Simulation summary

We ran the learned potential PET-MAD, at its own relaxed structure and not DFT's on Ti2Tc [I4/mmm] and found that its volume in a learned potential, at its own relaxed structure is 15.83 Å³ per atom, its formation energy in a learned potential, at its own relaxed structures is -0.463 eV per atom and its energy above rivals in a learned potential, at its own relaxed structures is -20 meV per atom. We ran DFT-r2SCAN on calcium bromide [Pnma, orthorhombic] and found that its static permittivity is 11.7. When H₃OPbI₃ [R3, rhombohedral] is calculated with r2SCAN with spin-orbit coupling, the band gap with spin-orbit coupling in r2SCAN is 2.55 eV. We ran DFT-r2SCAN on ordered AgBr₀.₂₅Cl₀.₇₅ [Pm3̄m, cubic] and found that its density-of-states mass of the electrons is 0.272 mₑ, its electron mass in the lightest direction is 0.275 mₑ, its electron mass in the heaviest direction is 0.275 mₑ, its electrons' distance to the next band at their edge is 1.30 eV, its density-of-states mass of the holes is 1.719 mₑ and its hole mass in the lightest direction is 0.778 mₑ. We ran DFT-r2SCAN on KCu4Te4Se [Immm] and found that its volume is 26.9 Å³/atom. We ran linear response in PBEsol on Rh3CdIn2 [P-3m1] and found that its electron-phonon coupling λ is 0.05. We ran r2SCAN+rVV10 on Ir₂Ba₃H₁₂ [P3̄m1, trigonal] and found that its net moment is 0.00 μB/atom. We ran r2SCAN+D4 on ScTeI [Pmmn, orthorhombic] and found that its density-of-states mass of the electrons is 2.38 mₑ, its electrons' least distance to the next band, among the states near their edge is 0.00 eV, its electron mass in the lightest direction is 0.74 mₑ, its electron mass in the heaviest direction is 2.10 mₑ, its electrons' distance to the next band at their edge is 0.00 eV and its density-of-states mass of the holes is 0.77 mₑ. We ran r2SCAN+rVV10 on Ag2LuScO4 [R-3m] and found that its volume is 14.5 Å³/atom. When Ru2MnGe [Fm-3m] is calculated with r2SCAN, from the Fermi surface, the mean plasma frequency is 3.77 eV. We ran a learned potential, quasi-harmonic to first order, on a structure that the potential relaxed and DFT didn't on Zn₈MoMg [P3̄m1, trigonal] and found that its mean linear thermal expansion at 300 K by a learned potential is 18.4 10⁻⁶/K, its mean Grüneisen parameter at 300 K by a learned potential is 1.93, its thermal pressure coefficient at 300 K by a learned potential is 5.10 MPa/K, its thermal expansion along a at 300 K by a learned potential is 17.3 10⁻⁶/K, its thermal expansion along b at 300 K by a learned potential is 17.3 10⁻⁶/K and its thermal expansion along c at 300 K by a learned potential is 20.5 10⁻⁶/K. We ran r2SCAN+rVV10 on HgTiO3 [R-3c] and found that its mean electron mass is 0.47 m_e.